Re on diamond(111); r2SCAN with HSE06 band edges (remark: this method failed its lab check); Schottky barrier height for electrons: 4.52 eV; Schottky barrier height for holes: 0.77 eV
P63/mmc Tc(10-10) on C2/m Al2O3(100); r2SCAN+rVV10 with HSE06 band edges (remark: this method failed a lab check: a barrier's change between two metals on one substrate); Schottky barrier height for electrons: 2.39 eV; Schottky barrier height for holes: 4.24 eV